Computed values

We ran r²SCAN0 on CsCaAlF$_{6}$ (F-43m) and found that its formation energy per atom is -3.87 eV per atom.
We ran HSE on MgC2 (P42/mnm) and found that its formation energy per atom is 0.41 eV per atom. Experiment gives MgC2 (P42/mnm) a formation enthalpy of 87.86 kJ/mol (tetragonal, 298.15 K).
We ran r²SCAN+rVV10 on RbTaSe$_{3}$ (Cm) (spin polarisation off) and found that its formation energy per atom is -1.08 eV per atom.
When MnRh2S4 (Fd-3m) is calculated with r²SCAN+rVV10, the formation energy per atom is -0.77 eV per atom.
When HfMoI$_{2}$Br$_{5}$ (Pc) is calculated with r²SCAN+U+rVV10, the formation energy per atom is -1.11 eV per atom.
When KNiIO$_{6}$ (potassium nickel(IV) periodate) (P312) is calculated with r²SCAN, the formation energy per atom is -0.86 eV per atom.
When Cs$_{3}$Bi$_{2}$Cl$_{9}$ (cesium nonachlorodibismuthate) (R-3m) is calculated with r²SCAN+rVV10, the formation energy per atom is -1.80 eV per atom.
We ran r²SCAN on Ti$_{6}$PtZnN$_{2}$ (Fm-3m) and found that its formation energy per atom is -1.15 eV per atom.
We ran r²SCAN on LaNiSn (C2/m) and found that its formation energy per atom is -0.64 eV per atom.
We ran r²SCAN on Ra3CeNiO6 (R-3c) and found that its formation energy per atom is -2.68 eV per atom.
We ran HSE on cubic sodium tetraselenoantimonate and found that its formation energy per atom is -0.82 eV per atom.
When BaPd(BO$_{3}$)$_{2}$ (R-3) is calculated with r²SCAN, the formation energy per atom is -2.14 eV per atom.
When KBi$_{2}$O$_{3}$I (P6mm) is calculated with r²SCAN+rVV10, the formation energy per atom is -1.31 eV per atom.
We ran GGA-PBE on NbMnP (Pnma) and found that its formation energy per atom is -0.84 eV per atom.
We ran r²SCAN on rocksalt strontium monoselenide and found that its formation energy per atom is -2.38 eV per atom. In experiments on it, the formation enthalpy is -385.8 kJ/mol, or -1.999 eV/atom (298 K).
When Ti$_{5}$Sn$_{2}$S$_{12}$ (C2/m) is calculated with r²SCAN+rVV10, the formation energy per atom is -1.27 eV per atom.
When K7Pb8 (R-3m) is calculated with r²SCAN, the formation energy per atom is -0.31 eV per atom.
We ran r²SCAN on InGaTe2 (P63mc) and found that its formation energy per atom is -0.44 eV per atom.
We ran r²SCAN on SrNi2Si2 (I4/mmm) and found that its formation energy per atom is -0.56 eV per atom.
When LiScZrO4 (Imma) is calculated with r²SCAN, the formation energy per atom is -3.37 eV per atom.
When Cs$_{2}$CaMgBi$_{2}$ (Pccm) is calculated with r²SCAN+rVV10, the formation energy per atom is -0.78 eV per atom.
When As$_{2}$PoTe$_{2}$ (C2/m) is calculated with r²SCAN+rVV10, the formation energy per atom is 0.02 eV per atom.
When BaNi$_{2}$F$_{6}$ (P-31m) is calculated with r²SCAN+rVV10, the formation energy per atom is -2.91 eV per atom.
We ran r²SCAN on Eu$_{2}$AlVO$_{6}$ (Fm-3m) and found that its formation energy per atom is -3.20 eV per atom.
When C14 ZrV$_{2}$ (spin polarisation off) is calculated with r²SCAN, the formation energy per atom is 0.07 eV per atom.
When NaSiH3 (R3m) is calculated with r²SCAN, the formation energy per atom is -0.05 eV per atom.
We ran r²SCAN on K$_{2}$CaBeP$_{2}$ (Ibam) and found that its formation energy per atom is -0.65 eV per atom.
We ran r²SCANh on T2-MgAl$_{2}$C$_{2}$ and found that its formation energy per atom is -0.20 eV per atom.
When MnO2 (R-3m) is calculated with r²SCAN, the formation energy per atom is -1.94 eV per atom. Experimentally, MnO2 (phase not stated) has a formation enthalpy of -123 kcal/mol (298 K).
We ran r²SCAN+D4 on Si$_{4}$HBr (P2/m) and found that its formation energy per atom is -0.15 eV per atom.
When MgNiMnO4 (P4122) is calculated with r²SCAN+U, the formation energy per atom is -2.07 eV per atom.
We ran r²SCAN on CrPdP (Pnma) and found that its formation energy per atom is -0.50 eV per atom.